DFT results

- gaseous ZrCl3(SMe), name: trichloro(methanethiolato)zirconium: ωB97X-D3(BJ) shortest Zr-Cl distance (center to ligand) 2.315 Å, longest Zr-Cl distance (center to ligand) 2.334 Å, Zr-S distance 2.365 Å, smallest Cl-Zr-Cl angle 110 degrees, largest Cl-Zr-Cl angle 111 degrees, smallest Cl-Zr-S angle 106 degrees